## TiRu2NbO8 (Cmmm)
DFT-LDA results
magnetic moment: 0.12 μB per atom

## Mn6PbGe (P4/mmm)
DFT (PBE) results
remark: not the ground state
magnetic moment: 1.77 μB per atom

## D03-ordered Fe3Al
DFT (PBEsol) results
magnetic moment: 1.49 μB per atom
experiment: saturation moment per atom = 1.3 μB

## MoCo2Ni (Pmm2), keeping the MnCo2Ni lattice
DFT (PBE) results
magnetic moment: 0.44 μB per atom